Simulation summary

[r²SCAN] Y6AsS5 (space group C2/m, #12): ε1 at 633 nm = -4.7, ε2 at 633 nm = 1.4
[r²SCAN] In5Sn4Bi (space group P4/mmm, #123): L* = 94, CIE 1976 a* coordinate = -1, b* value = -1, chroma (C*ab) = 1